Crystal & Space group & System & Method & Remark & Result \\
\hline
TaB₂ (tantalum diboride) & P6/mmm & Mg_Ta center & r2SCAN & - & Bader charge on Mg 1.70 e; local magnetic moment on Mg 0 μB; relaxation volume ΔV_rel -0.4 Å^3; minimum Mg-B distance 2.42 Å; minimum Mg-Ta distance 3.09 Å \\
clean (100) surface of MgO & - & surface Mg atom (bonded to 5 O; 2.2 Å below the adsorbate-free surface's top heavy atom) beside intact adsorbed SiHCl3, coverage 0.71 per nm² & r2SCAN on r2SCAN+rVV10 geometries & a bond of the surface opens & Q_Bader of Mg (ground state) 1.66 e; atoms-in-molecules (AIM) charge on Mg with the core vacancy present and its charge counted 2.26 e \\
4H-carborundum & - & Si-site Mg adjacent to Si-site vanadium, 4H polytype, charge -1, on the Si site with 4 C at 1.88 to 1.89 Å and the Si site with 4 C at 1.89 to 1.90 Å, atom: Mg with 4 C at 2.07 to 2.14 Å, part of the defect & r2SCAN & - & QTAIM atomic charge of Mg in the ground state 1.57 e \\
single interstitial Mg atom in a-W₃₆Si₁₄N₅₀ & - & relaxed from the largest voids, mean over sites & r2SCAN & a learned potential made the glass & net atomic charge of Mg at its resting site from Bader analysis 1.73 e; Bader volume of Mg at its equilibrium site 5.5 Å^3; Mg magnetic moment at the energy minimum 0 μB; nearest-neighbour distance from Mg at its equilibrium position 2.09 Å \\
GaN (gallium(III) nitride) & - & Mg_Ga-Beᵢ associate, charge +1, atom: Mg with 4 N at 1.95 to 2.11 Å and 1 Be at 2.26 Å, part of the defect & r2SCAN & - & QTAIM atomic charge of Mg in the ground state 1.61 e \\
Nb₂N (niobium subnitride) & P-31m & vacancy-assisted Mg migration, on Nb's site, paired with a vacancy of Nb & r2SCAN & - & Bader charge on Mg in the most stable configuration 1.60 e; μ(Mg) in the lowest-energy state 0 μB; relaxation volume in the lowest-energy state -4.4 Å^3; d_min(Mg-N) in the lowest-energy configuration 2.18 Å \\
beta-gallia & C2/m & Mg_Ga-N_O associate, charge 0, on the O site with 3 Ga at 1.84 to 1.94 Å and the Ga site with 6 O at 1.94 to 2.07 Å, atom: Mg with 5 O at 2.00 to 2.13 Å and 1 N at 2.12 Å, part of the defect & r2SCAN & - & QTAIM atomic charge of Mg in the ground state 1.68 e \\
Ta₂N (tantalum heminitride) & P-31m & vacancy-assisted Mg migration, on Ta's site, paired with a vacancy of Ta & r2SCAN & - & QTAIM (Bader) net atomic charge of Mg at the saddle point 1.65 e; m_Mg at the TS 0 μB; saddle-point relaxation volume -0.6 Å^3; closest Mg-N contact in the saddle-point configuration 2.19 Å \\